Calculated properties

(102)-oriented KSrRhNbO6 surface (#70) | PBEsol | specific surface energy 1.15 J/m²
Ti4Mn2O (#227), spin-paired calculation | r2SCAN | mass per unit volume 5.95 g/cm^3 | E_coh 4.87 eV atom⁻¹ | density of states at the Fermi energy 0.519 per eV per atom
AlWO2Cl4 (#12) | r2SCAN+U+rVV10 | E_form -1.81 eV atom⁻¹
Sc2Zr2O7 (#38) | r2SCAN | electronic contribution to the dielectric constant from r2SCAN 4.73